Relaxed structures from a DFT study of randomly placed Ag atoms on Ru sites in RuAl (Pm-3m); 2.8 per 100 lattice sites, or 6% of the Ru sites

They can include metastable forms, forms that only their symmetry keeps from distorting, and reference structures, such as a clean host or a free molecule. Many lattices were held, and may come from another functional. Learned potentials proposed many of the starting structures, and made any amorphous part.

A periodic cell (6 Ag, 106 Al and 100 Ru atoms), relaxed in PBEsol with the lattice free:
212
Lattice="-0.0027 -11.9405 5.9698 2.9835 -5.9727 -11.9457 14.9227 2.9892 2.9862" pbc="T T T"
Al 4.539 -7.39 -10.504
Ag 2.978 -8.956 -8.999
Ru 2.97 -5.989 -8.986
Ru 6.014 -5.957 -8.962
Ag 8.971 -5.957 -8.991
Ru 11.898 -5.976 -8.958
Ru 5.906 -8.956 -8.9
Al 4.389 -13.485 -7.554
Al 7.566 -10.443 -7.591
Al 4.417 -10.538 -7.527
Al 10.421 -10.445 -7.464
Al 7.452 -7.455 -7.47
Al 13.426 -7.47 -7.471
Al 4.475 -7.316 -7.463
Al 4.477 -4.489 -7.463
Al 13.432 -4.483 -7.458
Al 16.336 -4.407 -7.526
Al 10.484 -7.534 -7.408
Al 7.4 -4.429 -7.402
Al 10.532 -4.436 -7.406
Ru 2.973 -14.932 -5.98
Ru 5.934 -14.849 -5.987
Ru 3.023 -11.956 -5.97
Ag 5.99 -11.961 -5.955
Ru 8.902 -11.948 -5.98
Ru 11.923 -11.939 -5.978
Ru 3.053 -8.957 -6.018
Ag 5.953 -8.978 -5.952
Ru 8.896 -8.96 -5.97
Ru 11.949 -8.98 -5.952
Ru 14.91 -8.963 -5.972
Ru 2.936 -5.955 -5.958
Ru 8.96 -5.96 -6.01
Ru 11.936 -5.999 -5.984
Ru 14.966 -5.981 -5.98
Ru 2.965 -3 -5.984
Ru 8.981 -2.999 -5.982
Ru 5.977 -5.977 -5.937
Ru 5.95 -2.974 -5.948
Ru 11.965 -2.966 -5.949
Ru 14.915 -2.98 -5.937
Al 7.403 -16.35 -4.55
Al 4.48 -16.412 -4.487
Al 10.436 -13.437 -4.482
Al 13.43 -13.406 -4.486
Al 10.426 -10.456 -4.484
Al 13.432 -10.458 -4.476
Al 16.411 -10.443 -4.483
Al 10.439 -7.461 -4.492
Al 13.452 -7.459 -4.478
Al 4.464 -4.465 -4.461
Al 7.475 -4.463 -4.472
Al 10.469 -4.479 -4.483
Al 13.398 -4.547 -4.537
Al 16.42 -4.471 -4.474
Al 10.449 -1.488 -4.468
Al 16.446 -1.455 -4.534
Al 13.378 -1.413 -4.523
Al 4.407 -13.484 -4.409
Al 7.534 -13.506 -4.402
Al 4.362 -10.466 -4.367
Al 7.577 -10.459 -4.36
Al 16.368 -7.516 -4.413
Al 4.403 -7.391 -4.417
Al 7.534 -7.39 -4.424
Al 1.538 -4.407 -4.405
Ru 8.978 -14.994 -2.966
Ru 2.972 -14.935 -2.979
Ru 5.961 -14.93 -2.983
Ru 11.948 -14.916 -2.991
Ru 14.893 -14.896 -3.009
Ru 17.898 -14.909 -2.994
Ru 2.948 -11.965 -2.951
Ru 8.979 -11.969 -2.957
Ru 5.972 -11.948 -3.026
Ru 11.933 -11.941 -2.99
Ru 14.919 -11.934 -2.989
Ru 11.945 -8.955 -2.998
Ru 14.91 -8.971 -2.967
Ru 5.969 -8.947 -3.045
Ru 8.979 -8.935 -2.963
Ru 11.95 -5.979 -2.995
Ru 2.961 -5.946 -2.95
Ru 5.974 -5.949 -2.989
Ru 8.983 -5.945 -2.97
Ru 14.939 -5.934 -2.979
Ru 8.973 -2.985 -2.983
Ru 11.987 -2.982 -2.986
Ag 14.902 -2.967 -2.959
Ru 5.975 -2.936 -2.985
Ru 2.977 -8.961 -2.944
Ru 2.994 -2.961 -2.95
Al 10.459 -13.453 -1.49
Al 4.481 -13.435 -1.489
Al 7.454 -13.448 -1.49
Al 13.428 -13.423 -1.488
Al 16.398 -13.432 -1.497
Al 1.469 -10.458 -1.487
Al 4.495 -10.463 -1.499
Al 7.453 -10.454 -1.508
Al 16.414 -10.45 -1.495
Al 10.451 -10.44 -1.507
Al 13.421 -10.448 -1.496
Al 1.46 -7.451 -1.503
Al 4.5 -7.46 -1.514
Al 7.452 -7.451 -1.515
Al 13.435 -7.458 -1.497
Al 16.426 -7.459 -1.503
Al 10.471 -7.449 -1.504
Al 1.46 -4.475 -1.48
Al 4.488 -4.464 -1.49
Al 7.459 -4.464 -1.503
Al 10.485 -4.48 -1.505
Al 1.485 -1.479 -1.479
Al 10.456 -1.487 -1.504
Al 13.372 -4.541 -1.433
Al 16.478 -4.534 -1.444
Al 4.436 -1.533 -1.419
Al 7.519 -1.548 -1.435
Al 13.358 -1.416 -1.422
Ru 2.972 -11.943 -0.007
Ru 5.971 -11.946 0.03
Ru 8.961 -11.944 -0.015
Ru 11.913 -11.917 -0.019
Ru 14.914 -11.93 -0.007
Ru 5.972 -8.956 -0.026
Ru 11.939 -8.956 0.002
Ru 14.916 -8.959 -0.003
Ru 2.962 -8.937 -0.035
Ru 8.974 -8.933 -0.037
Ru 3.009 -5.99 -0.021
Ru 5.97 -5.966 -0.004
Ru 8.952 -5.969 -0.019
Ru 11.925 -5.996 0.026
Ru 14.922 -5.979 0
Ru 2.946 -3.014 0.009
Ru 5.97 -2.992 0.006
Ru 8.999 -3.024 -0.01
Ru 11.932 -2.98 0.013
Ru 14.911 -2.978 -0.039
Ru 2.995 0.031 -0.024
Ru 5.975 0.005 -0.003
Ru 8.968 0.002 -0.009
Ru 11.912 0.029 0.029
Ru 14.913 0.019 0.02
Al 4.408 -13.478 1.442
Al 7.525 -13.49 1.436
Al 4.417 -10.393 1.417
Al 7.529 -10.396 1.409
Al 4.408 -1.542 1.44
Al 7.529 -1.545 1.418
Al 1.489 -13.438 1.501
Al 1.494 -10.456 1.486
Al 13.429 -10.455 1.499
Al 16.387 -10.465 1.508
Al 10.43 -10.445 1.491
Al 1.486 -7.459 1.488
Al 4.484 -7.478 1.485
Al 7.469 -7.476 1.469
Al 10.434 -7.469 1.499
Al 13.437 -7.472 1.497
Al 1.547 -4.564 1.453
Al 4.464 -4.475 1.508
Al 7.464 -4.473 1.488
Al 10.436 -4.501 1.496
Al 13.436 -4.48 1.48
Al 10.429 -1.487 1.501
Al 13.428 -1.482 1.499
Al 10.427 1.502 1.507
Al 13.43 1.503 1.512
Ru 5.995 -9.018 2.945
Ru 5.996 -5.987 2.949
Ru 14.908 -11.972 3.003
Ru 3.015 -11.935 2.983
Ag 5.971 -11.937 2.984
Ru 8.914 -11.936 2.981
Ru 11.922 -11.927 2.985
Ru 2.976 -8.957 2.965
Ru 11.936 -8.958 2.981
Ru 14.914 -8.961 2.991
Ru 8.955 -8.949 2.982
Ru 2.994 -5.989 3.031
Ru 8.944 -5.974 2.984
Ru 11.937 -5.972 2.977
Ru 14.914 -5.977 2.991
Ru 8.95 -2.994 2.988
Ru 11.908 -3.009 2.955
Ru 14.911 -2.992 2.978
Ru 5.977 -2.927 2.96
Ru 11.921 0.006 2.98
Ru 14.911 0.009 3.033
Al 4.555 -7.531 4.394
Al 13.351 -1.552 4.402
Al 13.425 -10.451 4.485
Al 1.487 -10.435 4.464
Al 4.429 -10.374 4.522
Al 7.518 -10.392 4.535
Al 10.438 -10.442 4.469
Al 7.448 -7.464 4.47
Al 13.417 -7.478 4.471
Al 10.455 -7.448 4.467
Al 10.436 -4.484 4.479
Al 13.409 -4.475 4.461
Ru 14.89 -5.989 5.936
Ru 14.881 -2.968 5.934
Ru 5.976 -8.951 5.965
Ru 11.934 -8.955 5.975
Ru 8.991 -8.908 5.964
Ru 14.918 -8.948 5.968
Ru 11.935 -5.966 5.965
Al 7.529 -10.388 7.394
Al 13.425 -7.458 7.458

A periodic cell (6 Ag, 106 Al and 100 Ru atoms), relaxed in PBEsol with the lattice free:
212
Lattice="-2.9863 5.9712 -11.9363 2.9862 -11.9411 -5.9676 -14.9282 -2.9843 -0.0002" pbc="T T T"
Al -10.516 -7.405 -16.484
Al -7.41 -7.401 -16.477
Al -13.422 -7.456 -16.424
Al -7.469 -4.467 -16.435
Al -4.535 -4.406 -16.368
Al -1.419 -4.406 -16.367
Al -4.54 -7.536 -16.343
Ru -8.982 -5.981 -14.954
Ru -2.963 -5.948 -15.003
Ru -11.896 -8.964 -14.927
Ag -8.963 -8.962 -14.934
Ru -11.944 -5.962 -14.926
Ru 0.038 -5.952 -14.947
Ru -14.904 -5.946 -14.903
Ru -5.992 -5.946 -14.947
Ru -14.93 -2.994 -14.917
Ru -11.939 -2.985 -14.922
Ru -8.96 -2.989 -14.925
Ru -5.992 -2.968 -14.906
Ru -2.981 -2.977 -14.917
Al -4.467 -7.351 -13.557
Al -1.433 -7.391 -13.503
Al -4.475 -4.5 -13.452
Al -10.517 -10.51 -13.372
Al -13.425 -10.448 -13.427
Al -13.422 -7.479 -13.444
Al -10.489 -7.417 -13.389
Al -7.479 -7.33 -13.439
Al -13.435 -4.463 -13.419
Al -10.445 -4.475 -13.428
Al -7.477 -4.48 -13.424
Al -1.485 -4.493 -13.445
Al -16.428 -1.514 -13.432
Al -13.444 -1.503 -13.432
Al -10.444 -1.505 -13.43
Al -7.465 -1.501 -13.422
Al -4.478 -1.5 -13.427
Al -1.495 -1.495 -13.417
Al -7.46 1.503 -13.424
Al -4.474 1.503 -13.434
Ru -8.913 -8.955 -11.99
Ru -11.962 -5.984 -11.955
Ru -5.961 -2.998 -11.95
Ru -3.003 -3.023 -11.962
Ru -14.952 -0.016 -11.973
Ru -11.949 0.031 -11.985
Ru -8.939 -0.014 -11.964
Ru -5.947 0.02 -11.96
Ru -2.996 2.995 -11.957
Ag -5.96 -8.954 -11.934
Ag -2.987 -8.952 -11.938
Ru -11.937 -8.947 -11.933
Ru -0.052 -8.933 -11.916
Ru -14.924 -5.979 -11.948
Ru -8.968 -5.959 -11.936
Ru -5.941 -6.014 -11.939
Ru -2.973 -6.015 -11.945
Ru 0.013 -5.963 -11.941
Ru -14.936 -2.989 -11.897
Ru -11.947 -2.985 -11.946
Ru -8.958 -2.981 -11.898
Ru -2.993 -0.01 -11.94
Ru -14.947 2.985 -11.943
Ru -11.95 2.98 -11.895
Ru -8.958 2.975 -11.916
Ru -5.967 3.015 -11.921
Al -13.387 -4.522 -10.487
Al -10.516 -4.517 -10.491
Al -7.411 -4.526 -10.502
Al -1.548 -1.572 -10.513
Al -4.47 -1.512 -10.456
Al -13.391 -1.441 -10.509
Al -10.522 -1.443 -10.511
Al -7.392 -1.447 -10.515
Al -13.514 1.431 -10.51
Al -10.388 1.423 -10.493
Al -1.548 1.542 -10.505
Al -7.519 -10.496 -10.371
Al -13.443 -10.426 -10.444
Al -10.445 -10.415 -10.446
Al -13.439 -7.453 -10.439
Al -10.439 -7.454 -10.448
Al -7.532 -7.388 -10.388
Al -1.431 -7.375 -10.375
Al -4.477 -4.483 -10.438
Al -1.488 -4.476 -10.447
Al -16.417 1.485 -10.449
Al -7.461 1.485 -10.43
Al -4.469 1.498 -10.435
Al -4.423 4.414 -10.382
Al -4.479 -10.558 -10.323
Al -4.475 -7.336 -10.336
Ru -11.923 -11.913 -8.973
Ru -8.961 -8.938 -8.958
Ru -5.975 -8.946 -9.003
Ru -2.993 -8.934 -9.022
Ru 0.014 -8.937 -8.951
Ru -8.962 -0.086 -8.974
Ru -14.939 -0.049 -8.952
Ru -11.969 0.027 -8.973
Ru -5.936 -0.025 -8.977
Ru -2.92 -0.027 -8.969
Ru -8.982 -11.961 -8.926
Ru -5.992 -11.969 -8.92
Ru -11.948 -8.942 -8.949
Ru -11.946 -5.968 -8.949
Ru -14.936 -5.929 -8.948
Ru -8.975 -5.897 -8.928
Ru -5.99 -5.942 -8.925
Ru -2.962 -5.938 -8.92
Ru 0.024 -5.936 -8.921
Ag -14.924 -2.989 -8.949
Ru -11.952 -2.972 -8.949
Ag -8.965 -2.979 -8.946
Ru -6.006 -2.983 -8.947
Ru -2.995 -2.991 -8.949
Ru -9.031 2.961 -8.874
Ru -5.977 2.975 -8.892
Ru -2.966 2.971 -8.935
Al -7.467 1.368 -7.577
Al -10.472 -13.446 -7.458
Al -13.43 -10.446 -7.455
Al -10.456 -10.419 -7.473
Al -7.463 -10.429 -7.476
Al -4.476 -10.437 -7.474
Al -1.539 -10.373 -7.525
Al 1.559 -10.385 -7.516
Al -10.446 -7.453 -7.466
Al -7.47 -7.455 -7.469
Al -4.479 -7.465 -7.478
Al -1.485 -7.466 -7.463
Al -4.49 -4.468 -7.452
Al -4.472 -1.49 -7.455
Al -10.454 1.349 -7.463
Al -4.409 1.422 -7.522
Al -13.432 -7.445 -7.449
Al -13.376 -4.532 -7.401
Al -10.519 -4.517 -7.392
Al -7.417 -4.514 -7.379
Al -1.486 -4.457 -7.444
Al -1.551 -1.56 -7.393
Al -13.39 -1.436 -7.401
Al -10.519 -1.437 -7.4
Al -7.392 -1.428 -7.392
Al -1.551 1.539 -7.385
Ru -11.928 -11.925 -5.972
Ru -8.976 -11.913 -6
Ru -5.973 -11.93 -5.981
Ru -2.926 -11.922 -5.988
Ag 0.004 -11.941 -5.967
Ru 2.949 -11.941 -5.972
Ru 0.007 -8.986 -5.968
Ru -11.94 -8.949 -5.965
Ru -8.956 -8.948 -5.975
Ru -5.974 -8.944 -5.978
Ru -2.991 -8.944 -5.981
Ru -8.961 -5.975 -5.956
Ru -2.987 -5.974 -5.967
Ru -0.001 -5.978 -5.967
Ru -14.932 -2.993 -6.006
Ru -11.947 -2.984 -5.956
Ru -8.957 -2.968 -6
Ru -5.96 -2.977 -5.95
Ru 0.003 -2.994 -5.952
Ru -2.985 -0.009 -5.954
Ru -11.939 -6.005 -5.92
Ru -5.953 -5.99 -5.946
Ru -3.007 -3.009 -5.936
Ru -14.956 -0.009 -5.935
Ru -11.959 0.026 -5.926
Ru -8.945 0.033 -5.943
Ru -5.948 0.069 -5.947
Al -10.445 -10.436 -4.477
Al -7.469 -10.439 -4.493
Al -13.437 -7.494 -4.469
Al -10.437 -7.478 -4.459
Al -7.464 -7.47 -4.472
Al -4.478 -7.475 -4.469
Al -1.493 -7.475 -4.483
Al 1.495 -7.468 -4.478
Al -13.439 -4.469 -4.48
Al -10.439 -4.465 -4.475
Al -7.476 -4.478 -4.487
Al -4.485 -4.492 -4.462
Al -1.491 -4.493 -4.476
Al -13.448 -1.503 -4.481
Al -10.45 -1.493 -4.473
Al -7.46 -1.487 -4.473
Al -4.475 -1.484 -4.458
Al -1.492 -1.493 -4.472
Al -1.508 1.48 -4.465
Al -4.406 1.432 -4.394
Ru -11.943 -5.971 -2.989
Ru -8.957 -5.97 -2.979
Ru -5.975 -5.975 -2.982
Ru -2.983 -5.979 -2.981
Ru -0.006 -5.983 -2.985
Ru -14.928 -2.987 -2.994
Ru -11.946 -2.98 -2.987
Ru -8.955 -2.983 -2.983
Ru -5.99 -3.008 -2.997
Ru -2.982 -2.999 -2.988
Ru 0.023 -3.01 -3.006
Ru -5.957 -0.027 -2.952
Ru -2.966 -0.019 -2.912
Al -1.435 -1.556 -1.55
Al -13.447 -4.469 -1.503
Al -10.462 -4.457 -1.502
Al -7.459 -4.463 -1.491
Al -4.524 -1.576 -1.527
Al -10.455 -1.511 -1.473
Al -7.461 -1.507 -1.47

A periodic cell (6 Ag, 106 Al and 100 Ru atoms), relaxed in PBEsol with the lattice free:
212
Lattice="-0.0013 -5.9651 11.9255 -8.9651 8.9536 5.9669 -11.9522 -8.9529 -2.9827" pbc="T T T"
Al -13.466 -7.468 -1.474
Al -10.494 -7.526 -1.438
Ru -8.962 -5.962 -0.053
Ru -11.954 -8.955 0
Ru -14.953 -5.963 0
Ru -11.958 -5.971 0
Ru -8.962 -2.976 -0.007
Ru -5.946 -2.959 0.024
Ru -0.016 -0.004 0.012
Al -13.459 -7.468 1.493
Al -10.445 -7.465 1.476
Al -16.441 -4.461 1.483
Al -13.465 -4.469 1.481
Al -10.444 -4.462 1.469
Al -7.472 -4.467 1.465
Al -4.462 -4.469 1.489
Al -13.457 -1.487 1.508
Al -10.46 -1.492 1.497
Al -7.474 -1.489 1.484
Al -4.471 -1.481 1.514
Al -1.506 -1.491 1.508
Al -4.476 1.499 1.495
Al -16.382 -1.543 1.55
Ru -8.944 -5.98 2.935
Ru -5.976 -5.972 2.925
Ru -11.95 -5.929 2.931
Ru -17.926 0.045 2.939
Ru -8.959 -8.953 3.014
Ru -11.947 -8.943 2.968
Ru -14.966 -5.987 2.955
Ru -17.931 -2.985 2.989
Ru -14.931 -3.008 2.999
Ru -11.949 -2.991 3.011
Ru -8.959 -2.981 2.968
Ru -5.984 -2.983 2.973
Ru -2.991 -2.984 3.026
Ru -14.948 0.017 2.974
Ru -11.945 0.002 2.981
Ru -8.95 0.025 2.961
Ru -6.005 0.027 2.961
Ru -2.999 0.004 2.994
Ru -8.979 2.988 2.983
Ru -5.983 2.994 2.984
Al -10.517 -10.497 4.416
Al -13.393 -7.396 4.404
Al -10.507 -7.393 4.4
Al -7.424 -7.395 4.414
Al -13.506 -4.548 4.429
Al -10.382 -4.536 4.412
Al -4.542 -4.535 4.41
Al -13.49 -1.449 4.417
Al -10.394 -1.445 4.414
Al -4.553 -1.436 4.424
Al -1.461 -1.432 4.427
Al -13.333 -10.428 4.47
Al -16.433 -4.484 4.484
Al -7.482 -4.493 4.46
Al -19.415 -1.49 4.469
Al -16.431 -1.495 4.471
Al -7.48 -1.497 4.468
Al -16.381 1.431 4.536
Al -13.429 1.472 4.492
Al -10.459 1.49 4.475
Al -7.479 1.508 4.475
Al -4.5 1.484 4.472
Al -13.426 4.489 4.493
Al -10.471 4.474 4.474
Al -7.483 4.495 4.465
Ru -5.974 -3.006 5.941
Ru -0.06 -2.999 5.913
Ru -5.999 3.017 5.944
Ru -11.96 -11.931 5.963
Ag -8.969 -8.957 5.958
Ag -14.944 -8.941 5.964
Ru -11.947 -8.901 5.96
Ru -14.951 -6.021 5.961
Ru -8.958 -6.023 5.962
Ru -5.974 -5.967 5.962
Ru -11.944 -5.923 5.956
Ru -17.921 -2.985 5.968
Ru -14.904 -2.991 5.963
Ag -11.937 -2.991 5.961
Ru -8.994 -2.995 5.961
Ag -3.002 -2.988 5.958
Ru -17.927 -0.013 5.962
Ru -14.921 -0.03 5.978
Ru -11.938 -0.043 5.961
Ru -8.961 0.001 5.958
Ru -5.994 0.003 5.956
Ru -3.001 -0.039 6.013
Ru -14.927 2.984 5.966
Ru -11.942 2.979 5.966
Ru -8.968 2.993 5.968
Ru -8.991 5.946 5.991
Ru -11.944 5.971 5.979
Al -16.439 1.472 7.426
Al -13.433 1.475 7.443
Al -10.453 1.478 7.449
Al -7.458 1.491 7.441
Al -4.554 1.544 7.396
Al -13.391 -10.496 7.495
Al -10.582 -10.437 7.455
Al -16.502 -7.396 7.522
Al -13.388 -7.389 7.511
Al -10.511 -7.399 7.521
Al -7.404 -7.415 7.511
Al -4.477 -7.444 7.455
Al -16.438 -4.482 7.461
Al -13.5 -4.547 7.49
Al -10.384 -4.539 7.506
Al -7.477 -4.492 7.454
Al -4.539 -4.521 7.511
Al -1.448 -4.526 7.513
Al -19.414 -1.493 7.46
Al -16.436 -1.499 7.462
Al -7.477 -1.497 7.452
Al -4.619 -1.494 7.452
Al -13.475 -1.439 7.507
Al -10.389 -1.44 7.512
Al -10.469 4.47 7.477
Al -7.464 4.486 7.467
Ru -14.933 -8.965 8.883
Ru -8.957 -8.997 8.896
Ru -2.987 -5.961 8.949
Ru -14.909 -2.982 8.913
Ru -11.95 -2.992 8.907
Ru -5.993 -2.992 8.95
Ru -2.995 -2.928 8.893
Ru -11.941 0.005 8.946
Ru -11.955 2.975 8.936
Ru -8.944 2.96 8.924
Ru -8.958 5.974 8.945
Ru -11.942 -11.95 9.001
Ag -8.959 -11.928 8.952
Ru -11.96 -8.949 8.953
Ru -5.953 -8.946 8.952
Ru -14.958 -5.976 8.971
Ru -8.942 -5.994 8.973
Ru -5.969 -5.965 8.994
Ru -17.948 -5.946 9.016
Ru -11.947 -5.929 8.989
Ru -17.934 -2.983 8.955
Ru -8.96 -2.989 8.951
Ru -14.95 0.017 8.959
Ru -8.937 0.02 8.968
Ru -5.971 0.018 8.967
Ru -5.983 2.987 8.951
Al -13.46 -10.429 10.444
Al -16.393 -7.528 10.381
Al -13.45 -7.469 10.429
Al -10.459 -7.471 10.436
Al -7.467 -7.478 10.447
Al -4.462 -7.455 10.443
Al -13.452 -4.461 10.446
Al -10.446 -4.462 10.447
Al -7.48 -4.474 10.448
Al -4.465 -4.454 10.437
Al -1.502 -4.47 10.429
Al -19.488 -4.405 10.399
Al -16.384 -4.401 10.401
Al -16.384 -1.55 10.39
Al -13.436 -1.486 10.426
Al -10.473 -1.498 10.418
Al -7.468 -1.499 10.439
Al -13.44 1.51 10.43
Al -10.466 1.502 10.439
Al -10.414 4.406 10.365
Al -7.465 4.473 10.436
Al -10.516 -10.371 10.494
Al -7.405 -10.375 10.489
Al -4.54 -1.554 10.482
Al -7.465 1.51 10.468
Ru -14.947 -8.947 11.924
Ag -17.933 -5.959 11.931
Ru -14.961 -5.984 11.913
Ru -11.954 -5.967 11.926
Ru -8.974 -5.965 11.932
Ru -5.972 -5.961 11.929
Ru -2.993 -5.964 11.935
Ru -14.921 -2.969 11.927
Ru -11.95 -2.973 11.925
Ru -8.969 -2.97 11.933
Ru -5.994 -2.997 11.95
Ru -2.986 -2.98 11.927
Ru -14.949 0.025 11.906
Ru -11.959 0.008 11.924
Ru -8.999 -0.023 11.906
Ru -5.985 -0.009 11.928
Ru -11.958 3.026 11.928
Ru -8.972 2.989 11.928
Ru -11.975 -8.926 11.953
Ru -17.93 -2.967 11.992
Al -19.545 -4.472 13.423
Al -16.316 -4.452 13.407
Al -13.441 -4.475 13.409
Al -10.471 -4.465 13.411
Al -7.484 -4.457 13.409
Al -16.302 -1.486 13.421
Al -13.439 -1.478 13.416
Al -10.478 -1.486 13.421
Al -7.479 -1.479 13.427
Al -4.483 -1.483 13.413
Al -7.535 1.428 13.357
Al -10.473 1.496 13.408
Ru -11.959 -2.981 14.909
Ru -11.95 0.011 14.915
Ru -8.981 0.002 14.911
Ru -5.987 0.043 14.912
Ru -8.934 2.948 14.912
Ru -14.923 -2.98 14.952
Al -10.466 1.497 16.41
Al -7.528 1.438 16.475
